transition state of the gas-phase ligand exchange Rh(EtCp)(chd) + AlCl3 → Rh(chd)Cl + Al(EtCp)Cl2, singlet path, step 1 of 2; chd: 1,3-cyclohexadiene
functional: ωB97X-D3(BJ)
length of the Rh–C bond that is cleaved in the reaction: 2.19 Å
Mayer bond order of the reaction's scissile Rh–C bond: 1.21
length of the Al–Cl bond that is cleaved in the reaction: 2.16 Å
Mayer bond order of the reaction's scissile Al–Cl bond: 0.91
separation of the rhodium and chlorine atoms between which the reaction forms a bond: 2.81 Å
MBO(Rh–Cl) for the bond formed during the reaction: 0.24

gas-phase protolysis Rh(MeCp)(chd) + HBr → Rh(chd)Br + MeCpH, MeCpH: 1-methylcyclopentadiene, chd: 1,3-cyclohexadiene
functional: ωB97X-D3(BJ)
r(Rh–C) of the reacting bond in the first reactant: 2.20 Å
BO_Mayer(Rh–C) of the reacting bond in reactant 1: 1.85
q(Rh) (Hirshfeld, reactant 1): 0.33 e
length of the reacting H–Br bond in the second reactant: 1.42 Å
Mayer bond order of the second reactant's reacting hydrogen–bromine bond: 0.99